Calculated properties

DyPtSn (space group P-62m) by PBE -> density 12.02 g/cm³, energy above competing phases -131 meV/atom, states at Fermi level 0.33 per eV per atom
sodium cadmium oxide (Na₂Cd₂O₃) (space group C2, no. 5) by r2SCAN -> density 5.19 g/cm³, energy above competing phases 62 meV/atom, cohesive energy 3.10 eV/atom
GaCrO2 (space group R-3m) by r2SCAN+U -> density 5.68 g/cm³, energy above competing phases 98 meV/atom, states at Fermi level 0.04 per eV per atom
KYZrS4 (space group Pmma) by r2SCAN+rVV10 -> density 2.98 g/cm³, energy above competing phases 3 meV/atom, cohesive energy 5.39 eV/atom
Au2ReBr2Cl4 (space group P21212) by r2SCAN+rVV10 -> density 6.49 g/cm³, energy above competing phases 48 meV/atom, cohesive energy 3.15 eV/atom, states at Fermi level 0.16 per eV per atom
manganese aluminum silicide (MnAlSi) (space group F222, no. 22) by PBE -> density 4.97 g/cm³, cohesive energy 4.30 eV/atom
hexagonal PuH₃ (space group P6₃/mmc, no. 194) by r2SCAN -> density 9.90 g/cm³, energy above competing phases -44 meV/atom, cohesive energy 3.15 eV/atom [observed: density = 9.61 g/cm³ (PuH3 type, hexagonal, X-ray)]
HfZrPd (space group P4/mbm) by PBE -> density 10.37 g/cm³, energy above competing phases 43 meV/atom, cohesive energy 5.90 eV/atom, states at Fermi level 1.13 per eV per atom
CsBF₄ (space group Pnma, no. 62) by r2SCAN -> density 3.44 g/cm³, energy above competing phases -238 meV/atom, cohesive energy 4.99 eV/atom [observed: density = 3.305 g/cm³ (barite type)]
Ti₃S₂Br₄ (space group Cm, no. 8) by r2SCAN -> density 3.90 g/cm³, energy above competing phases 83 meV/atom, cohesive energy 4.26 eV/atom
yttrium nickel antimonide (YNiSb) (space group F-43m, no. 216) by PBE -> density 6.94 g/cm³, energy above competing phases -116 meV/atom, cohesive energy 4.79 eV/atom
Nb-Pd-In compound Nb₂Pd₂In (space group P4/mbm, no. 127) by r2SCAN -> density 9.64 g/cm³, energy above competing phases 198 meV/atom, cohesive energy 4.87 eV/atom, states at Fermi level 0.48 per eV per atom
Ca-Mn-Ag-Bi compound Ca₃MnAgBi₃ (space group Cc, no. 9) by r2SCAN+rVV10 -> density 6.65 g/cm³, energy above competing phases 14 meV/atom, cohesive energy 3.32 eV/atom
Cr₄SiB₄ (space group Immm, no. 71) by PBE -> density 5.94 g/cm³, energy above competing phases 24 meV/atom, cohesive energy 5.58 eV/atom, states at Fermi level 0.46 per eV per atom
thulium platinum silicide (TmPt₂Si₂) (space group P4/nmm, no. 129) by PBE -> density 11.90 g/cm³, energy above competing phases -49 meV/atom, states at Fermi level 0.47 per eV per atom
potassium hafnium iodide (K₂HfI₆) (space group Fm-3m, no. 225) by r2SCAN+rVV10 -> density 4.55 g/cm³, energy above competing phases 39 meV/atom, cohesive energy 3.24 eV/atom
ReNBr₃ (space group P-1, no. 2) by r2SCAN+rVV10 -> density 5.48 g/cm³, energy above competing phases 43 meV/atom, cohesive energy 3.77 eV/atom
Mo₂Si₄O₇(PO₄)₄ (space group P-1, no. 2) by r2SCAN+U -> density 2.89 g/cm³, energy above competing phases 7 meV/atom
rubidium vanadium oxide (RbV₃O₆) (space group P-1, no. 2) by r2SCAN+U -> density 3.68 g/cm³
lithium silver aluminum sulfide (LiAgAl₂S₄) (space group I-4, no. 82) by r2SCAN+rVV10 -> density 3.04 g/cm³, energy above competing phases 0 meV/atom, cohesive energy 4.26 eV/atom
Lu-Ag-In compound LuAgIn (space group P-62m, no. 189), no spin by r2SCAN -> density 10.00 g/cm³, cohesive energy 3.63 eV/atom, states at Fermi level 0.282 per eV per atom
cubic SrFeO₃ by r2SCAN+U -> density 5.57 g/cm³, energy above competing phases -21 meV/atom, states at Fermi level 0.11 per eV per atom [observed: density = 5.488 g/cm³ (perovskite, from unit-cell volume)]
barium yttrium fluoride (Ba₂YF₇) (space group P2₁, no. 4) by r2SCAN -> density 4.76 g/cm³, cohesive energy 5.71 eV/atom
Bi2OClF3 (space group P-1) by r2SCAN+rVV10 -> density 7.69 g/cm³, cohesive energy 3.82 eV/atom
calcium gallium nitride (CaGa₃N₃) (space group R3m, no. 160) by r2SCAN -> density 5.43 g/cm³, energy above competing phases 36 meV/atom, cohesive energy 4.27 eV/atom
thallium barium telluride (Tl₄BaTe₃) (space group P4/ncc, no. 130) by r2SCAN+rVV10 -> density 7.85 g/cm³, energy above competing phases 7 meV/atom, cohesive energy 3.17 eV/atom
Sr₃Fe₂O₅Cl₂ (space group I4/mmm, no. 139) by r2SCAN+U+rVV10 -> density 4.75 g/cm³, energy above competing phases -22 meV/atom
cesium bismuth oxide (CsBiO₂) (space group C2/c, no. 15) by r2SCAN -> density 6.32 g/cm³, cohesive energy 3.62 eV/atom
potassium gold chloride (KAuCl₄) (space group I4/mcm, no. 140) by PBE -> density 3.33 g/cm³, energy above competing phases 22 meV/atom, cohesive energy 2.56 eV/atom [observed: KAuCl4 (monoclinic, P21/c): density = 3.75 g/cm³]
magnesium cobalt chloride (MgCoCl₄) (space group P2/m, no. 10) by r2SCAN+U -> density 2.74 g/cm³, energy above competing phases 2 meV/atom
Mo₃GeSi₅ (space group I4mm, no. 107) by r2SCAN -> density 6.78 g/cm³, energy above competing phases 20 meV/atom, cohesive energy 5.30 eV/atom, states at Fermi level 0.07 per eV per atom
LiCrVO₄F (space group P-1, no. 2) by PBE+U -> density 3.31 g/cm³